| crystal | space group | system | functional | density of electronic states g(E) within roughly 0.4 eV on either side of the Fermi level [states/eV per atom] |
|---|---|---|---|---|
| CuRhMg2Ba4 | No. 187 | neutral V_{Mg} (next to 3 Rh), 32-atom cell | WC | 0.650 |
| C15 Cr2Ti | - | Mo_{Ti}, 1 in 8 | HSE06 | 0.385 |
| CuRhZrSi2 | No. 119 | Ag_{Cu}, 1 in 5 | r2SCAN+D3(BJ)-ATM+SOC | 0.450 |
| luzonite Cu3AsS4 | - | Au_{Cu} (site 1 of 2), 1 in 12 | PBEsol+D3(BJ) | 0.261 |